Computed values

SnSc6Ge2S3 (C2/m)
functional: DFT-r2SCAN
plasma frequency ωp: 2.54 eV
RMS Fermi velocity: 4.17 ×10⁵ m/s
λ × ρ0: 34.5 ×10⁻¹⁶ Ω m²
min. plasma freq.: 2.04 eV
maximum Drude plasma frequency: 2.88 eV
figure of merit ρλ along the optimal transport axis: 28.2 ×10⁻¹⁶ Ω m²

In2Ag4Ca (R-3m)
functional: DFT-r2SCAN
absolute value of eQV_zz/h at the indium nucleus: 116 MHz
highest ν_NQR(In): 19.4 MHz